First-principles data

LAK on r²SCAN geometries gives a Zn atom (bonded to 4 O; 3.40 Å from the defect) at interstitial H (charge -1; as H on metal; nearest metals Ga at 1.6 Å, Ga at 2.1 Å, Zn at 3.3 Å, In at 3.3 Å and Ga at 3.3 Å) in amorphous-phase InGaZnO4 (remark: such values missed their lab check; a learned potential made the glass; usually not the lowest form at this charge) a quadrupole coupling C_Q of ⁶⁷Zn of 29.8 MHz.